{"formula": "orthorhombic AlB₂PAs₂", "sg": "Imm2, no. 44", "case": "-2% [010] uniaxial strain", "xc": "GGA-PBEsol", "longest distance from Al to its first shell of neighbours [Å]": 2.424, "mean transverse strain [%]": 0.409}
{"formula": "monoclinic NaAlSe₂", "sg": "C2, no. 5", "case": "-1.2% [010] uniaxial strain", "xc": "r²SCAN", "longest distance from Al to its first shell of neighbours [Å]": 2.405, "mean transverse strain [%]": 0.187}
{"formula": "orthorhombic Ga₃AlAs₂Sb₂", "sg": "Pmm2, no. 25", "case": "+1.6% equibiaxial strain in (100)", "xc": "HSE", "longest distance from Al to its first shell of neighbours [Å]": 2.659, "strain normal to the (100) plane [%]": -0.779}
{"formula": "orthorhombic ScGa₂AlN₄", "sg": "Pmm2, no. 25", "case": "+1% [100] uniaxial strain", "xc": "r²SCAN", "longest distance from Al to its first shell of neighbours [Å]": 1.930, "mean transverse strain [%]": -0.275}
{"formula": "orthorhombic ordered AlP₀.₅Sb₀.₅", "sg": "Pmc2₁, no. 26", "case": "at p = 4 GPa", "xc": "r²SCAN", "longest distance from Al to its first shell of neighbours [Å]": 2.617, "change in volume [%]": -4.972}
{"formula": "orthorhombic aluminum orthoniobate", "sg": "Pnc2, no. 30", "case": "+0.8% [100] uniaxial strain", "xc": "HSE", "longest distance from Al to its first shell of neighbours [Å]": 1.995, "mean transverse strain [%]": -0.198}
{"formula": "orthorhombic ordered AlAs₀.₂₅Sb₀.₇₅", "sg": "Amm2, no. 38", "case": "at p = 1 GPa", "xc": "r²SCAN", "longest distance from Al to its first shell of neighbours [Å]": 2.673, "change in volume [%]": -1.611}
{"formula": "GaAl3P3Sb", "sg": "Cm", "case": "-1% uniaxial strain along [010]", "xc": "HSE", "longest distance from Al to its first shell of neighbours [Å]": 2.596, "mean transverse strain [%]": 0.234}
{"formula": "orthorhombic Mg₂Pd₂Al", "sg": "Immm, no. 71", "xc": "r²SCAN", "longest distance from Al to its first shell of neighbours [Å]": 2.463}
{"formula": "monoclinic InAlSTe", "sg": "Pm, no. 6", "case": "-1% equibiaxial strain in (001)", "xc": "GGA-PBEsol", "longest distance from Al to its first shell of neighbours [Å]": 2.727, "strain normal to the (001) plane [%]": 0.507}
{"formula": "orthorhombic AlB₂N₃", "sg": "Imm2, no. 44", "case": "-1.5% [010] uniaxial strain", "xc": "r²SCAN", "longest distance from Al to its first shell of neighbours [Å]": 1.854, "mean transverse strain [%]": 0.298}
{"formula": "monoclinic InAl₆Sb₃As₄", "sg": "C2/m, no. 12", "case": "at p = 2 GPa", "xc": "r²SCAN", "longest distance from Al to its first shell of neighbours [Å]": 2.986, "change in volume [%]": -2.553}
{"formula": "monoclinic ordered AlSb₀.₆As₀.₄", "sg": "Cm, no. 8", "case": "+1.5% equibiaxial strain in (001)", "xc": "HSE", "longest distance from Al to its first shell of neighbours [Å]": 2.683, "strain normal to the (001) plane [%]": -1.150}
{"formula": "orthorhombic InGaAl₂P₄", "sg": "Amm2, no. 38", "xc": "r²SCAN", "longest distance from Al to its first shell of neighbours [Å]": 2.413}
{"formula": "theta-aluminum(III) oxide", "case": "-1.5% [010] uniaxial strain", "xc": "r²SCAN", "longest distance from Al to its first shell of neighbours [Å]": 1.981, "mean transverse strain [%]": 0.329}
{"formula": "orthorhombic Al₂NP", "sg": "Pmn2₁, no. 31", "case": "+3% equibiaxial strain in (001)", "xc": "r²SCAN", "longest distance from Al to its first shell of neighbours [Å]": 2.063, "strain normal to the (001) plane [%]": -1.703}
{"formula": "orthorhombic Fe₆Al₃VSi₂", "sg": "Cmmm, no. 65", "xc": "r²SCAN", "longest distance from Al to its first shell of neighbours [Å]": 2.820}
{"formula": "orthorhombic GaAlPSb", "sg": "Pmm2, no. 25", "xc": "r²SCAN", "longest distance from Al to its first shell of neighbours [Å]": 2.619}
{"formula": "AlB4N5", "sg": "Imm2", "case": "at 6 GPa", "xc": "r²SCAN", "longest distance from Al to its first shell of neighbours [Å]": 1.820, "change in volume [%]": -1.718}
{"formula": "orthorhombic MgCuAl", "sg": "Imma, no. 74", "case": "at p = 5 GPa", "xc": "r²SCAN", "longest distance from Al to its first shell of neighbours [Å]": 2.558, "change in volume [%]": -4.819}
{"formula": "orthorhombic Sc₃Pt₂Al", "sg": "Immm, no. 71", "case": "-3% equibiaxial strain in (001)", "xc": "r²SCAN", "longest distance from Al to its first shell of neighbours [Å]": 3.165, "strain normal to the (001) plane [%]": 2.858}
{"formula": "InAlBP3", "sg": "Cm", "case": "-1.2% uniaxial strain along [010]", "xc": "GGA-PBEsol", "longest distance from Al to its first shell of neighbours [Å]": 2.372, "mean transverse strain [%]": 0.224}
{"formula": "monoclinic AlSiTe₃", "sg": "C2/m, no. 12", "case": "+1.5% equibiaxial strain in (001)", "xc": "r2SCAN+rVV10", "longest distance from Al to its first shell of neighbours [Å]": 2.865, "strain normal to the (001) plane [%]": -0.642}
{"formula": "monoclinic CuAl₂Se₃I", "sg": "Cm, no. 8", "case": "at p = 4 GPa", "xc": "r²SCAN", "longest distance from Al to its first shell of neighbours [Å]": 2.504, "change in volume [%]": -7.515}
{"formula": "triclinic In₂AlGaSe₆", "sg": "P1, no. 1", "xc": "r²SCAN", "longest distance from Al to its first shell of neighbours [Å]": 2.449}
{"formula": "orthorhombic ordered Ga₀.₁₂₅Al₀.₈₇₅N", "sg": "Cmmm, no. 65", "xc": "r²SCAN", "longest distance from Al to its first shell of neighbours [Å]": 2.045}
{"formula": "monoclinic Ga₂AlB₃N₂P₄", "sg": "Cm, no. 8", "case": "+1.5% equibiaxial strain in (001)", "xc": "HSE", "longest distance from Al to its first shell of neighbours [Å]": 2.269, "strain normal to the (001) plane [%]": -0.962}
{"formula": "orthorhombic Al₄GeHfO₁₀", "sg": "Amm2, no. 38", "case": "at p = 2.5 GPa", "xc": "HSE", "longest distance from Al to its first shell of neighbours [Å]": 2.176, "change in volume [%]": -1.233}
{"formula": "In2AlGaP3As", "sg": "Cm", "case": "+0.5% biaxial strain in the (010) plane", "xc": "r²SCAN", "longest distance from Al to its first shell of neighbours [Å]": 2.465, "strain normal to the (010) plane [%]": -0.307}
{"formula": "Al5As3Sb2", "sg": "Imm2", "xc": "r²SCAN", "longest distance from Al to its first shell of neighbours [Å]": 2.662}
{"formula": "orthorhombic Zr₂Fe₂Al", "sg": "Immm, no. 71", "case": "+3% [100] uniaxial strain", "xc": "r²SCAN", "longest distance from Al to its first shell of neighbours [Å]": 2.589, "mean transverse strain [%]": -0.999}
{"formula": "Sr2Au4ZnAgAl4", "sg": "C2/m", "case": "at 1 GPa", "xc": "r²SCAN", "longest distance from Al to its first shell of neighbours [Å]": 2.839, "change in volume [%]": -1.341}